Calculated properties

When Ta replacing Hf neighboring S replacing O in baddeleyite-type hafnium dioxide (charge -1, spin 1, on the O site with 3 Hf at a mean 2.08 Å, about C1 symmetry, nucleus: Hf with 6 O at 2.04 to 2.34 Å and 1 S at 2.37 Å, 4.41 Å from the atom with the most spin) is calculated with PBEsol on HSE06 geometries (remark: hardly checked against measurements for such a metal; the isotropic part lacks core polarization), the isotropic hyperfine coupling constant of ¹⁷⁷Hf is 10.2 MHz and the ¹⁷⁷Hf dipolar HFC A_dip (A∥ = A_iso + 2A_dip) is 0.61 MHz.